The complex formed by aluminum-site silicon and aluminum-site silicon (Si_Al–Si_Al) in sapphire (aluminum oxide) (charge -1, spin 1/2, about C3 symmetry, nucleus: Al with 6 O at 1.84 to 2.01 Å, 4.37 Å from the atom with the most spin, mean of 3 alike) was studied in DD-PBE0 on HSE06 geometries (remark: this charge is never the stable one; the isotropic part lacks core polarization), where its ²⁷Al isotropic hyperfine coupling constant equals 7.30 MHz and its axial part b of the aluminum-27 hyperfine interaction (A∥ = A_iso + 2b) equals 0.65 MHz.